DFT results

Within PBE, a sheet of ReMoO6 (on the lattice of WMoO6) is found to have a mean nearest-neighbour (NN) spacing of 1.813 Å, a vertical distance between the top and bottom atoms of 6.345 Å and an average of the 5 shortest interatomic distances from the Re site of 1.879 Å.
NaBa4Bi3O in I4/mcm (+3% uniaxial strain along [001], other dimensions held) was studied in PBEsol, where its mean nearest-neighbour (NN) spacing equals 2.900 Å, its shortest Ba–neighbor distance in the first coordination shell equals 2.560 Å and its distance from Ba to its farthest first-shell neighbor equals 2.560 Å.
ordered Zr0.5Ti0.5Ge in Pmma (+4.5% shear strain between [010] and [001]) was studied in PBEsol, where its mean nearest-neighbour (NN) spacing equals 2.694 Å and its shortest Ge–neighbor distance in the first coordination shell equals 2.694 Å.
Within PBEsol, Ni3Fe in R-3m (+3% biaxial strain in the (0001) plane, other dimensions held) is found to have a mean nearest-neighbour (NN) spacing of 2.488 Å, a shortest Fe–neighbor distance in the first coordination shell of 2.487 Å and a distance from Fe to its farthest first-shell neighbor of 2.532 Å.
Within PBEsol, YSc2Ga2N5 in R-3m (on the lattice of YSc2In2N5) is found to have a mean nearest-neighbour (NN) spacing of 2.291 Å and an average of the 6 shortest interatomic distances from the Ga site of 2.266 Å.
Within PBEsol, Ni2PdSn in Fm-3m (on the lattice of Ni2CuSn) is found to have a mean nearest-neighbour (NN) spacing of 2.554 Å and an average of the 8 shortest interatomic distances from the Pd site of 2.554 Å.
KLaNb2O6 in P4/mmm (+1% biaxial strain in the (100) plane, other dimensions held) was studied in PBE, where its mean nearest-neighbour (NN) spacing equals 2.197 Å, its shortest O–neighbor distance in the first coordination shell equals 2.023 Å and its distance from O to its farthest first-shell neighbor equals 2.063 Å.
Within PBEsol, MoGeC2 in P3m1 (+4.5% uniaxial strain along [0001], other dimensions held) is found to have a mean nearest-neighbour (NN) spacing of 2.011 Å, a shortest Mo–neighbor distance in the first coordination shell of 2.034 Å and a distance from Mo to its farthest first-shell neighbor of 2.132 Å.
Within PBEsol, MAX-phase Ti2AlN (-3% biaxial strain in the (0001) plane, other dimensions held) is found to have a mean nearest-neighbour (NN) spacing of 2.214 Å, a shortest N–neighbor distance in the first coordination shell of 2.031 Å and a distance from N to its farthest first-shell neighbor of 2.031 Å.
GdRu2Ge2 in I4/mmm (on the lattice of GdFe2Ge2) was studied in PBEsol, where its mean nearest-neighbour (NN) spacing equals 2.502 Å and its average of the 4 shortest interatomic distances from the Ru site equals 2.363 Å.
Within PBEsol, rock-salt InN in Fm-3m (+2.4% biaxial strain in the (001) plane, other dimensions held) is found to have a mean nearest-neighbour (NN) spacing of 2.320 Å, a shortest In–neighbor distance in the first coordination shell of 2.320 Å and a distance from In to its farthest first-shell neighbor of 2.376 Å.
Within PBEsol, Ba3CdF8 in Pm (+2.4% uniaxial strain along [100], other dimensions held) is found to have a mean nearest-neighbour (NN) spacing of 2.437 Å, a shortest Ba–neighbor distance in the first coordination shell of 2.492 Å and a distance from Ba to its farthest first-shell neighbor of 3.014 Å.
YScN2 in P4/mmm (+2% uniaxial strain along [110], other dimensions held) was studied in PBEsol, where its mean nearest-neighbour (NN) spacing equals 2.337 Å, its shortest Y–neighbor distance in the first coordination shell equals 2.337 Å and its distance from Y to its farthest first-shell neighbor equals 2.391 Å.
ZnSiSb2 in P4/mmm (on the lattice of ZnSiBi2) was studied in PBEsol, where its mean nearest-neighbour (NN) spacing equals 3.072 Å and its average of the 14 shortest interatomic distances from the Sb site equals 3.318 Å.
ZrTaGe2 in Pmm2 (on the lattice of TiTaGe2) was studied in PBEsol, where its mean nearest-neighbour (NN) spacing equals 2.698 Å and its average of the 12 shortest interatomic distances from the Zr site equals 2.852 Å.
InGaO3 in R32 (+2.4% biaxial strain in the (0001) plane, other dimensions held) was studied in PBE, where its mean nearest-neighbour (NN) spacing equals 2.093 Å, its shortest O–neighbor distance in the first coordination shell equals 2.047 Å and its distance from O to its farthest first-shell neighbor equals 2.153 Å.
ordered Sn0.125Si0.875 in R3 (on the lattice of GeSi7) was studied in PBEsol, where its mean nearest-neighbour (NN) spacing equals 2.353 Å and its average of the 4 shortest interatomic distances from the Sn site equals 2.577 Å.
Within r²SCAN, Ag2SnBr6 in Fm-3m (on the lattice of K2SnBr6) is found to have a mean nearest-neighbour (NN) spacing of 2.871 Å and an average of the 12 shortest interatomic distances from the Ag site of 3.760 Å.
CuGaO2 in P-6m2 was studied in PBEsol (remark: doubtful), where its mean nearest-neighbour (NN) spacing equals 2.034 Å and its unit cell dimension c equals 4.215 Å.
RhPt in R-3m (+1.2% shear strain between [1-100] and [11-20]) was studied in PBEsol, where its mean nearest-neighbour (NN) spacing equals 2.712 Å, its shortest Rh–neighbor distance in the first coordination shell equals 2.712 Å and its distance from Rh to its farthest first-shell neighbor equals 2.740 Å.
Within PBE, ScZnSi in P-6m2 (on the lattice of ScAuSi) is found to have a mean nearest-neighbour (NN) spacing of 2.636 Å and an average of the 3 shortest interatomic distances from the Zn site of 2.457 Å.
Within PBE, CdPbSSe in R3m (on the lattice of MgPbSSe) is found to have a mean nearest-neighbour (NN) spacing of 2.814 Å and an average of the 6 shortest interatomic distances from the Cd site of 2.783 Å.
ordered Mg0.5Zn0.5O in P3m1 (+3% biaxial strain in the (0001) plane, other dimensions held) was studied in PBEsol, where its mean nearest-neighbour (NN) spacing equals 2.014 Å, its shortest Zn–neighbor distance in the first coordination shell equals 2.009 Å and its distance from Zn to its farthest first-shell neighbor equals 2.026 Å.
MnFe2 in P-3m1 (+1.5% biaxial strain in the (10-10) plane, other dimensions held) was studied in PBE, where its mean nearest-neighbour (NN) spacing equals 2.458 Å, its shortest Mn–neighbor distance in the first coordination shell equals 2.458 Å and its distance from Mn to its farthest first-shell neighbor equals 2.484 Å.
Within rev-vdW-DF2, Pb3SnO4 in Pm (+2% biaxial strain in the (001) plane, other dimensions held) is found to have a mean nearest-neighbour (NN) spacing of 2.214 Å, a shortest O–neighbor distance in the first coordination shell of 2.106 Å and a distance from O to its farthest first-shell neighbor of 2.515 Å.
La2Ni2In in P4/mbm (+1.12% shear strain between [100] and [001]) was studied in PBEsol, where its mean nearest-neighbour (NN) spacing equals 2.777 Å, its shortest Ni–neighbor distance in the first coordination shell equals 2.573 Å and its distance from Ni to its farthest first-shell neighbor equals 2.987 Å.
Within rVV10, hexagonal GeSb4Te7 in P-3m1 (+2.4% biaxial strain in the (0001) plane, other dimensions held) is found to have a mean nearest-neighbour (NN) spacing of 3.110 Å, a shortest Ge–neighbor distance in the first coordination shell of 3.104 Å and a distance from Ge to its farthest first-shell neighbor of 3.104 Å.
CaZnFe4O8 in R3m (-4.5% uniaxial strain along [1-100], other dimensions held) was studied in PBE (remark: doubtful: the cells may differ in a second way, such as a distortion that only some of them made, so their differences needn't come from the stated change), where its mean nearest-neighbour (NN) spacing equals 1.933 Å, its shortest Fe–neighbor distance in the first coordination shell equals 1.883 Å and its distance from Fe to its farthest first-shell neighbor equals 2.253 Å.
Within PBE, CdZn3S2Te2 in P-4m2 (+1.6% biaxial strain in the (001) plane, other dimensions held) is found to have a mean nearest-neighbour (NN) spacing of 2.553 Å, a shortest S–neighbor distance in the first coordination shell of 2.448 Å and a distance from S to its farthest first-shell neighbor of 2.462 Å.
CuPt-type In0.5Ga0.5As (+2.4% biaxial strain in the (0001) plane, other dimensions held) was studied in PBE, where its mean nearest-neighbour (NN) spacing equals 2.573 Å, its shortest As–neighbor distance in the first coordination shell equals 2.506 Å and its distance from As to its farthest first-shell neighbor equals 2.699 Å.
thortveitite-type manganous pyrophosphate (+1% biaxial strain in the (100) plane, other dimensions held) was studied in LDA, where its mean nearest-neighbour (NN) spacing equals 1.643 Å, its shortest Mn–neighbor distance in the first coordination shell equals 2.102 Å and its distance from Mn to its farthest first-shell neighbor equals 2.270 Å.
ordered VS0.25Se1.75 in P3m1 (on the lattice of Nb4SSe7) was studied in PBE+D3(BJ), where its mean nearest-neighbour (NN) spacing equals 2.497 Å and its average of the 6 shortest interatomic distances from the V site equals 2.504 Å.